Computed values

AcZnAsO in Cmcm, no. 63 by HSE06 => calculated band gap 0.11 eV
Lu3TaNb2O12 in C2/c by HSE06 => calculated band gap 5.24 eV